| formula | case | theory | remark | result |
|---|---|---|---|---|
| Hf substituting for one Al atom at a depth of 2.1 Å in Al/Ru-terminated RuAl(110) | - | rev-vdW-DF2 | - | vertical offset of Hf above the highest atoms of the clean substrate -2.05 angstrom; off-site relaxation distance of hafnium 0.07 angstrom; shortest d(Hf–Ru) 2.65 angstrom; shortest d(Hf–Al) 2.98 angstrom; net Bader charge of Hf 1.42 e; maximum atomic displacement d_max in the host 0.15 angstrom |
| non-crystalline In–Ga–Zn oxide with [In]:[Ga]:[Zn] = 10:1:1 | In atom (bonded to 5 O; to 6 O without the defect; 2.28 Å from the defect) at an O vacancy (charge +2; the missing O was bonded to 2 In and 1 Zn; nearest metals Zn at 2.2 Å, In at 2.3 Å, In at 2.9 Å, Ga at 3.0 Å and In at 3.6 Å) | LAK on r2SCAN geometries | such values missed their lab check, which had only other elements; a learned potential made the glass | quadrupole coupling constant C_Q of ¹¹⁵In -217 MHz |
| HF2⁻ attack on a Si(OH)3-N(CH3)SiH3 cluster representing SiCN with Si–N bond rupture in aqueous medium | 3 further explicit waters, etchant at 1 mol/L, associative path | ωB97M-V/SMD//B3LYP-D4 | this method missed its lab check; ωB97M-V's Si-N barriers are far below those from measured etch rates | Gibbs energy of activation at 25 °C taken as the largest increase from the reactants or any preceding minimum 50.9 kJ/mol; decadic logarithm of the Eyring–Polanyi rate per bond in s⁻¹ at 25 °C with etchant at 1 mol dm⁻³ 3.9; base-10 logarithm of the second-order rate constant per bond in L/(mol·s) from the Eyring equation at 25 °C and infinite dilution 3.9 |
| 4H-SiC (space group P6₃mc) in which V replaces 2.78% of the Si atoms (1.3×10²¹ cm⁻³) | periodic array of neutral dopants, site beside 4 C (quasi-cubic), at the undoped r2SCAN lattice, site symmetry m, no spin-orbit coupling | LAK on r2SCAN geometries | not checked against measurements; another form is close in energy, and other methods may prefer it; the conduction band edge is ill-defined | ΔE on doping (lowest sublevel of the split CB edge, majority spin) -0.409 eV; spectral weight of the lowest majority-spin level of the split conduction band minimum 19 %; energy change from undoped to doped crystal for the second-lowest majority-spin sublevel of the conduction band minimum -0.005 eV; spectral weight of the second-lowest CBM-derived level (majority spin) 64 % |
| fluorinated monoclinic HfO2(-111), with 18.3 F per nm² | surface Hf atom (bonded to 5 F and O, and to N of the adsorbate; 0.7 Å below the adsorbate-free surface's top heavy atom) beside intact adsorbed ZrCp(NMe2)3, coverage 0.76 per nm² | HSE06 ΔSCF on r2SCAN+rVV10 geometries | its lab check passed, but had no case like this; the surface is metastable, as it has a lower form; partly dissociated, with a bond stretched by over 18%; a bond of the surface opens; less sure, as electrons probably drifted into a level that the hole pulls down; less sure for a transition metal in a compound | Hf 4f7/2 relative binding energy (substrate line set to zero) 1.63 eV |
| amorphous In-Zn oxide (In:Zn = 1:2) | hydroxyl's O at interstitial H (charge +1) | LAK on r2SCAN geometries | such values missed their lab check; a learned potential made the glass; some sites aren't minima in HSE06; some sites include a lasting rearrangement of the glass | mean magnitude of the ¹⁷O quadrupolar coupling constant C_Q over 27 sites 5.31 MHz; minimum absolute nuclear quadrupole coupling constant C_Q of oxygen-17 among 27 sites 2.67 MHz; greatest magnitude of C_Q = e²qQ/h for ¹⁷O among 27 sites 7.44 MHz; 1σ spread in the magnitude of C_Q(¹⁷O) across 27 sites 1.36 MHz; magnitude of the ¹⁷O quadrupole coupling constant C_Q (e²qQ/h), mean of 3 sites bonded to 2 In 5.45 MHz; mean absolute ¹⁷O NQCC (C_Q) for the 6 sites with a first coordination shell of 2 In and 1 Zn 5.39 MHz |
| interstitial H near the interface of SiO2 on Si(001) (model 2) | 1.2 Å into the Si from interface 1, bonded to 2 Si at charge +1, bonded to 1 O at charge -1, Fermi level at the VBM of Si, against H2 molecules | HISS | one site in one model; not checked against measurements | formation energy (q = +1) 0.07 eV; formation energy (q = 0) 0.75 eV |
| Al2O3 on (0001) 4H-SiC | interstitial H (charge +1; 4.0 Å into the amorphous Al2O3 from the interface at the Si face (0001) of 4H-SiC; nearest its centre are H at 0.0 Å, O at 1.0 Å and O at 2.2 Å) in a stack | PBEsol on HSE06 geometries | atoms' shifts narrowly missed their lab check; one small model of the interface | defect-induced O 1s BE shift without final-state effects (mean of 2 atoms 2.8 Å from the defect center, lower signed value of the 2 site types there) 0.38 eV; initial-state O 1s BE shift due to the defect for the atom with the higher of 2 distinct values 2.8 Å from its center 0.50 eV; defect-induced O 1s XPS binding energy shift in the initial-state approximation for the one atom of the lower-valued of 2 types located 3.0 Å from the center of the defect 0.39 eV; initial-state O 1s BE shift due to the defect for the atom with the higher of 2 distinct values 3.0 Å from its center 0.45 eV; defect-induced Al 2p XPS binding energy shift in the initial-state approximation for the one atom of the lower-valued of 2 types located 3.0 Å from the center of the defect 0.38 eV; initial-state Al 2p BE shift due to the defect for the atom with the higher of 2 distinct values 3.0 Å from its center 0.47 eV |